First-principles data

AuAlSi2 (gold aluminum silicide) [Imm2] by DFT-r2SCAN => density 5.84 g/cm³, energy above competing phases 278 meV/atom, cohesive energy 4.01 eV/atom, states at Fermi level 0.17 per eV per atom